Computed values

formula	system	theory	remark	result
clean Rh(111) surface	N atom (bonded to H, C and N, and to Rh of the surface) of intact adsorbed benzotriazole, coverage 1.01 per nm²	r2SCAN+rVV10	-	bond length N-H 1.02 Å; bond length N-C 1.42 Å; bond length N-N 1.50 Å; bond length N-Rh (to the surface) 2.22 Å; height above the adsorbate-free surface's top heavy atom 2.0 Å
amorphous mixed oxide of indium, gallium and zinc in the atomic proportions 1:3:6	O atom (bonded to 1 Ga and 3 Zn; 2.78 Å from the defect) at an O vacancy holding one H (charge +1; as H on metal; the missing O was bonded to 2 Ga and 1 Zn; nearest metals Ga at 1.8 Å, Zn at 2.3 Å, Ga at 2.3 Å, Zn at 3.1 Å and Ga at 3.1 Å)	r²SCAN	such values missed their lab check; a learned potential made the glass	quadrupole coupling C_Q of ¹⁷O 2.15 MHz; field-gradient asymmetry η 0.83
gas-phase abstraction Pt(MeCp)(CH3)3 + CH3 → Pt(cyclo[C(CH2)CHCHCHCH])(CH3)3 + CH4	-	r2SCAN-D4//ωB97X-D3(BJ)	the same calculation in ωB97M-V missed its lab check on activation energies	activation enthalpy at 298 K (from separated reactants, doublet path) 23.9 kJ/mol
aqueous half-reaction [Mn(OH)4(H2O)2]⁻ + H⁺ + e⁻ ⇌ [Mn(OH)3(H2O)]⁻ + 2 H2O	-	r2SCAN-D4/SMD//B3LYP-D4 with no outer waters	the same calculation in ωB97M-V/SMD missed its lab check; the method's mean absolute error on like measurements is 0.26 V; a structure keeps a stray imaginary mode	standard reduction potential vs SHE -0.17 V